DFT results

compound, symmetry, system, method, remark, result, experiment
ordered Ge₀.₂Si₀.₈ (100) surface, C2/m, 11.3 Å layer with hydrogen surface passivation, DFT-PBEsol, -, γ (relative to bulk and molecular H₂) 0.206 J/m2, -
2H-S₂Sn, P3̄m1, -, DFT (LDA), -, theoretical band gap 1.04 eV, band gap = 2.1 eV (n-type)
MnFe2Pd2Ni7, Pm, "Al substituting for Ni (site 5 of 7), 14.3% Al", DFT-PBE, -, electronic density of states near the Fermi level (within about 0.4 eV) 0.844 states/eV per atom; spin polarisation in the vicinity of the Fermi level -45.33 %; M_tot per cell 13.34 Bohr magnetons; largest local spin magnetic moment μ_spin 3.522 Bohr magnetons, -
alpha-cristobalite-like CO₂ (001) surface, P4₁2₁2, 12.7 Å slab, WC, -, surface energy -0.15 J/m2, -
C11b Si₂W (001) surface, -, 7.8 Å slab, AM05, -, work function Φ 4.39 eV, Si2W (I4/mmm): work function = 4.7 eV (300 K)
CdMgTe₄Zn₂ (010) surface, Cm, 8.8 Å slab, PBE0@PBE, -, theoretical minimum direct energy gap 3.337 eV, -
ordered InSb₀.₅As₀.₅, Cm, -, DFT-PBEsol, -, "lattice parameter a 7.706 Å; unit cell dimension b 13.38 Å; cell length c 7.701 Å; volumetric mass density 5.665 g/cm3; average nearest-neighbour interatomic distance 2.683 Å; ∠(a, c) of the conventional cell 109.2 degrees", -
AgCa, Cmcm, "Ga at the Ag position, 1 out of 12", SevenNet-0 (machine-learned potential), -, substitution energy E_sub -0.13 eV, -
InO₃Y, R32, -, DFT (LDA), -, formation energy from the elements -2.87 eV/atom, -
MnP-type PdSi, Pnma, "(010) surface, 5.2 Å film", rev-vdW-DF2, doubtful: it includes the strain energy of another functional's geometry, surface energy 1.59 J/m2, -
InN₆Sc₅ (010) surface, Cmmm, 6.8 Å slab, DFT-PBE, -, average nearest-neighbour interatomic distance 2.216 Å; separation of the film's two opposite outermost atomic planes 4.732 Å; smallest interatomic separation 2.177 Å, -
SnPtS4, Imma, "neutral Sn-on-Pt antisite, 24-atom cell, from the pure elements", DFT-PBEsol, -, formation energy -0.09 eV, -
O₂Rb₂Sn (100) surface, P2₁2₁2₁, 11.8 Å slab, r2SCAN+D3(BJ), -, surface energy 0.25 J/m2, -
AuS₂Y (112̄0) surface, P3m1, 8.8 Å slab, DFT-r2SCAN, -, ionization potential 4.31 eV, -
CHfNTi, R3m, "neutral missing Hf atom, simulation box of 28 atoms", DFT-PBE, -, electronic density of states near the Fermi level (within about 0.4 eV) 0.202 states/eV per atom, -
HfZrSe4, I-4m2, "(100) surface, 5.3 Å film", DFT-HSE06, -, theoretical band gap 1.60 eV, -
WSSe, -, sheet, DFT-r2SCAN, doubtful, ionization potential 5.98 eV, -
ordered HfS₀.₅Se₁.₅, C2/m, -, DFT-r2SCAN, -, direction-averaged hole mass m_h (harmonic mean) 0.337 mₑ, -
Bi₂MnSe₄, P1̄, "neutral antisite Mn on the Bi sublattice (6-fold site), relative to the pure elements, supercell of 28 atoms", DFT-PBE, not the ground state; doubtful: it includes the strain energy of another functional's geometry, formation energy -0.49 eV, -
2H-MoSe₂, P6₃/mmc, "Fe at the Mo position, 1 out of 8", PBE+D3(BJ), -, lattice parameter a 3.280 Å; cell length c 12.66 Å; mean dopant–neighbour distance over the 6 closest atoms 2.454 Å; change in cell volume per atom -0.345 %, -
NbIr3, -, "(111) film, about 9 Å thick, with Ni for the outermost Ir", DFT-PBE, -, electronic density of states near the Fermi level (within about 0.2 eV) 0.774 states/eV per atom, -
ordered Sc₀.₅Al₀.₅N, P4/mmm, -, DFT-PBEsol, -, lattice parameter a 3.033 Å; cell length c 4.310 Å; volumetric mass density 4.185 g/cm3; average nearest-neighbour interatomic distance 2.145 Å; avg. distance from Al to its 6 NNs 2.148 Å, -
ordered W₀.₅Mo₀.₅Si₂ (100) surface, C2/m, 7.8 Å slab, DFT-PBE, -, work function Φ 4.45 eV, -
CaMg₂, P6₃/mmc, -, DFT-PBEsol, -, volumetric mass density 1.777 g/cm3; average nearest-neighbour interatomic distance 3.229 Å; lattice parameter a 6.191 Å; cell length c 9.986 Å; avg. distance from Ca to its 16 NNs 3.653 Å, "a = 6.23, c = 10.12 Å (hexagonal, phase in as-cast multiphase Mg-Ca-Mn-Zr-Y alloy, XRD)"